Computed values

Task: estimate the r2SCAN meta-GGA result for a Pb dopant on an Ag site (Pb_Ag) (site 1 of 3) in Sr2Ag4SnGe3 (C222) (1 in 12) (remark: doubtful).
Answer: substitutional energy 0.06 eV

Task: estimate the r2SCAN+D3(BJ) result for a Te dopant on a S site (Te_S) in Mg3CdS4 (P-43m) (1 in 16).
Answer: substitutional energy 1.48 eV

Task: estimate the r2SCAN meta-GGA result for an I dopant on a Cl site (I_Cl) (site 2 of 3) in beta-Y2NCl3 (C2/m) (1 in 18).
Answer: substitutional energy 1.53 eV

Q: What does vdW-DF-C09 give for an O dopant on a F site (O_F) in RbCl2F (Cm) (1 in 9) (remark: doubtful: it includes the strain energy of another functional's geometry)?
A: The substitutional energy is 2.65 eV.